Calculated properties

HISS predicts that a Pd_{Si}-H_{i} pair in diamond cubic Si [Fd-3m] (total spin moment of 0 μB in the +1 charge state and 1 μB in the 0 charge state) (remark: such values missed their lab check) has a vertical emission energy for recombination of a conduction band electron with the defect in charge state +1 of 0.73 eV, a vertical excitation energy from the defect level to the CBM, initial charge state 0 of 0.99 eV, a vertical photoluminescence energy for hole capture at charge 0 of 0.43 eV and a vertical excitation energy from the VBM to the defect level, initial charge state +1 of 0.69 eV.

HISS gives a Sr_{Hf}-H_{i} pair in baddeleyite-type HfO2 (total spin moment of 1 μB in the -2 charge state and 0 μB in the -3 charge state) (remark: one charge is never the lowest (negative U); the pair isn't bound at some charges; such values missed their lab check) a vertical emission energy for recombination of a conduction band electron with the defect in charge state -2 of 0.82 eV and a vertical excitation energy from the defect level to the CBM, initial charge state -3 of 5.02 eV.